Computed values

Q: What does rVV10 give for AgI (Cmme)?
A: The lowest q = 0 optical phonon frequency ν_opt (minus sign if imaginary) is -25.62 1/cm.